DFT results

formula  symmetry  case  method  result
MgIn2SnAs4  I-42m  interstitial I atom (I_i)  the study of a defect (r2SCAN+rVV10, against HSE06's band edges)  defect formation enthalpy at mid-gap EF under the growth conditions most favourable to the defect 3.18 eV; midgap interstitial formation energy E_form relative to the elemental phase 2.04 eV
Zr3SnO8  P-43m  interstitial Mg atom (Mg_i)  the study of a defect (r2SCAN, against HSE06's band edges)  defect formation enthalpy at mid-gap EF under the growth conditions most favourable to the defect 2.96 eV; midgap interstitial formation energy E_form relative to the elemental phase -0.22 eV
ScGa3N4  Cm  interstitial Ga  the study of a defect (r2SCAN, against HSE06's band edges)  defect formation enthalpy at mid-gap EF under the growth conditions most favourable to the defect 3.51 eV; midgap interstitial formation energy E_form relative to the elemental phase 3.51 eV
PKU-5 (Al4B6O15)  -  interstitial H  the study of a defect (r2SCAN, against HSE06's band edges)  defect formation enthalpy at mid-gap EF under the growth conditions most favourable to the defect 1.87 eV
CdZn4Se4S  Imm2  Cu-on-Cd substitution (Cu_Cd)  the study of a defect (r2SCAN, against HSE06's band edges, with one trapped carrier's self-interaction removed)  defect formation enthalpy at mid-gap EF under the growth conditions most favourable to the defect 0.19 eV
Sb2Te3 (antimony tritelluride)  R-3m  Cd-on-Sb substitution (Cd_Sb)  the study of a defect (r2SCAN+rVV10, against HSE06's band edges)  defect formation enthalpy at mid-gap EF under the growth conditions most favourable to the defect -0.15 eV
Ca2Hf3O8  C2/m  interstitial Zn atom (Zn_i)  the study of a defect (r2SCAN, against HSE06's band edges)  defect formation enthalpy at mid-gap EF under the growth conditions most favourable to the defect 0.83 eV; midgap interstitial formation energy E_form relative to the elemental phase 0.83 eV
zincblende beryllium monosulfide  -  Ge-on-S substitution (Ge_S)  the study of a defect (r2SCAN, against HSE06's band edges)  defect formation enthalpy at mid-gap EF under the growth conditions most favourable to the defect 3.70 eV
ZnHfN2  P3m1  missing N atom (v_N)  the study of a defect (r2SCAN+rVV10, against HSE06's band edges)  defect formation enthalpy at mid-gap EF under the growth conditions most favourable to the defect 2.07 eV
beta-carborundum  -  Co-on-Si substitution (Co_Si)  the study of a defect (r2SCAN, against HSE06's band edges)  defect formation enthalpy at mid-gap EF under the growth conditions most favourable to the defect 3.48 eV
Al2GeTe  I-42d  Sb on Te's site  the study of a defect (r2SCAN+rVV10, against HSE06's band edges)  defect formation enthalpy at mid-gap EF under the growth conditions most favourable to the defect 0.26 eV
Mg2ZrO4  C2/m  interstitial Na atom (Na_i)  the study of a defect (r2SCAN, against HSE06's band edges, with one trapped carrier's self-interaction removed)  defect formation enthalpy at mid-gap EF under the growth conditions most favourable to the defect -1.41 eV; midgap interstitial formation energy E_form relative to the elemental phase -1.52 eV